DFT results

We ran r²SCAN on HSE06 geometries on a tantalum interstitial defect (Ta<sub>i</sub>) in 4H-carborundum (4H polytype, charge +2, spin 1/2, about Cs symmetry, nucleus: C with 4 Si at 1.86 to 2.06 Å and 1 Ta at 2.19 Å, 2.19 Å from the atom with the most spin, mean of 2 alike) (remark: in a test radical the isotropic part was over 25% off the all-electron value) and found that its isotropic ¹³C hyperfine coupling a is 5.00 MHz and its axial ¹³C hyperfine coupling b (A∥ = a + 2b) is 5.49 MHz.
When a substitutional silver dopant (Ag<sub>C</sub>) in cubic diamond (carbon) (charge -1, spin 1, about C3v symmetry, nucleus: C with 4 C at 1.50 to 1.57 Å, 2.56 Å from the atom with the most spin, mean of 6 alike) is calculated with r²SCAN on HSE06 geometries (remark: in a test radical the isotropic part was over 25% off the all-electron value), the isotropic ¹³C hyperfine coupling a is -7.61 MHz and the axial ¹³C hyperfine coupling b (A∥ = a + 2b) is 0.59 MHz.